r2SCAN meta-GGA run on tetragonal MnCo3Ga4 [I4/mmm, No. 139] finished: rigidity modulus = 63 GPa, Young's modulus of elasticity = 163 GPa
r2SCAN+rVV10 run on tetragonal indium monoselenide [I4/mcm, No. 140] finished: mass density = 5.84 g/cm³, energy relative to the most stable decomposition products = 91 meV per atom, cohesion energy = 3.24 eV per atom, density of states at the Fermi energy = 0.12 per eV per atom; vs experiment: InSe (phase not stated): density 5560 kg/m³
r2SCAN meta-GGA run on monoclinic Ag5H2F12 [P21/c, No. 14] finished: bulk modulus B_0 = 46 GPa
r2SCAN+U+rVV10 run on triclinic CuNi2O4 [P-1, No. 2] finished: mass density = 5.80 g/cm³, energy relative to the most stable decomposition products = 99 meV per atom
r2SCAN meta-GGA run on hexagonal Lu2Co3Ru [P63/mmc, No. 194], (10-12) face finished: work function φ = 3.3 eV
HSE06 hybrid DFT run on monoclinic HgZn3Se3S [Cm, No. 8] finished: computed smallest valence-to-conduction band separation at the same k-point = 1.79 eV
r2SCAN meta-GGA run on monoclinic MnPd2Au2 [C2/m, No. 12] finished: E_form = -0.3 eV per atom
PBEsol+DMFT at 600 K with a fixed double counting, paramagnetic run on monoclinic Fe2Pd4SeS3 [Cm, No. 8], double counting: fixed, bands: pbesol, kelvin: 600 finished: band gap of the paramagnetic state from DMFT = 0.0 eV, mass enhancement m*/m from DFT+DMFT = 1.72, DMFT-calculated electronic heat capacity coefficient per f.u. = 17.8 mJ/(mol K²), DMFT long-time local moment along one axis in the paramagnetic state, maximum over sites = 0.77 Bohr magnetons, maximum instantaneous local moment along a single axis (DMFT) = 2.00 Bohr magnetons
r2SCAN meta-GGA run on cubic beryllium chromite [Fd-3m, No. 227], (210) face (remark: may be polar) finished: surface energy σ = 2.0 J/m2
r2SCAN meta-GGA run on tetragonal Ti2W3Pt [P4/mmm, No. 123], (110) face finished: work function φ = 4.6 eV
r2SCAN+rVV10 run on rhombohedral Ni2GeTe5 [R3m, No. 160] finished: atomic volume = 24 Å³ per atom
r2SCAN+rVV10 run on orthorhombic Hf2Si3 [Pmmn, No. 59], non-spin-polarized finished: atomic volume = 16 Å³ per atom